Simulation summary

MoOCl4 adsorbed on Co(0001), with a full layer of H in fcc hollows, coverage 1.19 per nm², intact | r2SCAN+rVV10 | shortest adsorbate-surface Cl(ads)···Co(surf) contact (non-bonded): 3.45 Å | maximum change in Mo–Cl bond length upon adsorption: 0.048 Å | maximum change in Mo–O bond length upon adsorption: -0.005 Å